* Al–Cl bond cleavage in adsorbed Al(N(CH3)2)Cl to give adsorbed Al(N(CH3)2) and Cl on Al/Rh-terminated RhAl(110): harmonic transition-state theory on RPBE//rev-vdW-DF2 log10 of the forward rate constant in s⁻¹ at 200 °C 8.5, log10 of the forward rate constant in s⁻¹ at 300 °C 9.5, log10 of the forward rate constant in s⁻¹ at 400 °C 10.1, common logarithm of the rate constant of the back reaction in s⁻¹ per site, at 300 °C and unit coverages 10.9
* elementary step *RuF5 + *SiH3 → *RuF4 + *SiH3F on the Ru–Si-terminated RuSi(110) surface (CsCl structure): harmonic transition-state theory on RPBE//rev-vdW-DF2 (remark: the saddle has no imaginary mode on a rigid slab; further bonds break past the saddle) log10 of the forward rate constant in s⁻¹ at 200 °C, per site at unit coverages -6.1, log10 of the forward rate constant in s⁻¹ at 300 °C, per site at unit coverages -3.3, log10 of the forward rate constant in s⁻¹ at 400 °C, per site at unit coverages -1.4, common logarithm of the rate constant of the back reaction in s⁻¹ per site, at 300 °C and unit coverages -8.7
* the reaction CH2C* → CH2* + C* on Sc/Si-terminated ScSi(010) (axes c < a < b): harmonic transition-state theory on rev-vdW-DF2 (remark: this method missed its lab check on barriers; the program warned about an electronic state) log10 of the forward rate constant in s⁻¹ at 200 °C -5.2, log10 of the forward rate constant in s⁻¹ at 300 °C -1.9, log10 of the forward rate constant in s⁻¹ at 400 °C 0.3, common logarithm of the rate constant of the back reaction in s⁻¹ per site, at 300 °C and unit coverages 5.8
* the reaction Al(Me-amd)(C2H5)2* → Al(Me-amd)(C2H5)* + C2H5* on Al/Ir-terminated IrAl(110), Me-amd: N,N'-dimethylacetamidinate: harmonic transition-state theory on rev-vdW-DF2 (remark: this method missed its lab check on barriers) log10 of the forward rate constant in s⁻¹ at 200 °C 13.0, log10 of the forward rate constant in s⁻¹ at 300 °C 13.1, log10 of the forward rate constant in s⁻¹ at 400 °C 13.1, common logarithm of the rate constant of the back reaction in s⁻¹ per site, at 300 °C and unit coverages 8.4, log10 of the fraction of gas-phase collisions with the surface that lead to reaction at 300 °C 0.0
* surface reaction Al(CH3)2Cl_ads → Al(CH3)Cl_ads + CH3_ads on Al3Ta(110), Al termination: harmonic transition-state theory on optB88-vdW//rev-vdW-DF2 (remark: the same calculation in rev-vdW-DF2 missed its lab check on barriers; the saddle has no imaginary mode on a rigid slab) log10 of the forward rate constant in s⁻¹ at 200 °C 8.6, log10 of the forward rate constant in s⁻¹ at 300 °C 9.4, log10 of the forward rate constant in s⁻¹ at 400 °C 10.0, common logarithm of the rate constant of the back reaction in s⁻¹ per site, at 300 °C and unit coverages 9.9, log10 of the fraction of gas-phase collisions with the surface that lead to reaction at 300 °C 0.0
* the reaction Ru(cymene)(chd)* → Ru(cyclo[C(CH(CH3)2)CHCHC(CH2)CHCH])(chd)* + H* on Ru(0001) precovered with 5.0 H per nm², 1.59 nm² cell, chd: 1,3-cyclohexadiene, cymene: p-cymene: harmonic transition-state theory on RPBE//rev-vdW-DF2 (remark: the search may have missed a lower arrangement of the layer; may be too fast, as any rise to the separated fragments isn't counted; the reactant is unbound in this method, so this means little) log10 of the forward rate constant in s⁻¹ at 200 °C 9.9, log10 of the forward rate constant in s⁻¹ at 300 °C 10.5, log10 of the forward rate constant in s⁻¹ at 400 °C 10.9
* reaction SiN(CH3)2* → N(CH3)2* + Si* on Si-terminated C54-TiSi2(111): harmonic transition-state theory on RPBE//rev-vdW-DF2 (remark: the surface itself rearranges) log10 of the forward rate constant in s⁻¹ at 200 °C 7.9, log10 of the forward rate constant in s⁻¹ at 300 °C 8.6, log10 of the forward rate constant in s⁻¹ at 400 °C 9.1, common logarithm of the rate constant of the back reaction in s⁻¹ per site, at 300 °C and unit coverages 10.1
* step *Mo(acac)3 → *Mo(CH3C(O)CC(CH3)O)(acac)2 + *H on the (110) facet of molybdenum, acac: acetylacetonate: harmonic transition-state theory on RPBE//rev-vdW-DF2 log10 of the forward rate constant in s⁻¹ at 200 °C 8.0, log10 of the forward rate constant in s⁻¹ at 300 °C 9.0, log10 of the forward rate constant in s⁻¹ at 400 °C 9.7, common logarithm of the rate constant of the back reaction in s⁻¹ per site, at 300 °C and unit coverages 8.1, log10 of the fraction of gas-phase collisions with the surface that lead to reaction at 300 °C 0.0
* reaction Ni(CO)* → Ni* + CO* on Ni-terminated δ-Ni2Si(100) (axes b < a < c): harmonic transition-state theory on r²SCAN+rVV10//rev-vdW-DF2 (remark: the same calculation in rev-vdW-DF2 missed its lab check on barriers) log10 of the forward rate constant in s⁻¹ at 200 °C 7.8, log10 of the forward rate constant in s⁻¹ at 300 °C 8.6, log10 of the forward rate constant in s⁻¹ at 400 °C 9.2, common logarithm of the rate constant of the back reaction in s⁻¹ per site, at 300 °C and unit coverages 9.2
* cyclo[C(CHCH2)CHCHCHCH]* + O* → cyclo[C(CHCH)CHCHCHCH]* + OH* on Ir(211): harmonic transition-state theory on optB88-vdW//rev-vdW-DF2 (remark: the same calculation in rev-vdW-DF2 missed its lab check on barriers) log10 of the forward rate constant in s⁻¹ at 200 °C, per site at unit coverages -3.2, log10 of the forward rate constant in s⁻¹ at 300 °C, per site at unit coverages -0.4, log10 of the forward rate constant in s⁻¹ at 400 °C, per site at unit coverages 1.6, common logarithm of the rate constant of the back reaction in s⁻¹ per site, at 300 °C and unit coverages 3.5
* *CH2N → *CH2 + *N over Cu(111): harmonic transition-state theory on r²SCAN+rVV10//rev-vdW-DF2 (remark: the same calculation in rev-vdW-DF2 missed its lab check on barriers) log10 of the forward rate constant in s⁻¹ at 200 °C -11.0, log10 of the forward rate constant in s⁻¹ at 300 °C -7.0, log10 of the forward rate constant in s⁻¹ at 400 °C -4.1, common logarithm of the rate constant of the back reaction in s⁻¹ per site, at 300 °C and unit coverages 7.5
* the reaction HN(CH3)2* → CH3NHCH2* + H* on Co(0001): harmonic transition-state theory on RPBE//rev-vdW-DF2 log10 of the forward rate constant in s⁻¹ at 200 °C 2.5, log10 of the forward rate constant in s⁻¹ at 300 °C 4.2, log10 of the forward rate constant in s⁻¹ at 400 °C 5.5, common logarithm of the rate constant of the back reaction in s⁻¹ per site, at 300 °C and unit coverages 5.9, log10 of the fraction of gas-phase collisions with the surface that lead to reaction at 300 °C -11.5